Simulation summary

formula  system  theory  remark  bond dissociation energy at 0 K [eV]
the gas-phase dissociation Me2S → SMe + CH3  parent molecule: dimethyl sulfide  CCSD(T)//ωB97X-D3(BJ)  not checked against measurements  3.07
gas-phase dissociation BMe3(AsH3) → BMe2(AsH3) + CH3  -  B2GP-PLYP-D3(BJ)//ωB97X-D3(BJ)  not checked against measurements  3.91
the gas-phase dissociation Ir(acac)(C2H4) → Ir(C2H4) + acac  acac: acetylacetonato  B2GP-PLYP-D3(BJ)//ωB97X-D3(BJ)  not checked against measurements  3.79
the gas-phase dissociation SiH2(py) → SiH(py) + H  py: pyridine  ωB97M-V//ωB97X-D3(BJ)  not checked against measurements  3.05
gas-phase BH₃(OH₂) fragmenting into BH₂(OH₂) and atomic hydrogen  -  ωB97M-V//ωB97X-D3(BJ)  not checked against measurements  4.42
gas-phase SiFClI fragmenting into SiClI and atomic fluorine  -  CCSD(T)//ωB97X-D3(BJ)  not checked against measurements  4.67
bond scission in a free SiH₂(NH₂)₂ molecule to form SiH₂(NH₂) and NH₂  -  r2SCAN-D4//ωB97X-D3(BJ)  not checked against measurements  4.25
the gas-phase dissociation Ir(allyl)(CO) → Ir(CO) + allyl  -  r2SCAN-D4//ωB97X-D3(BJ)  not checked against measurements  2.88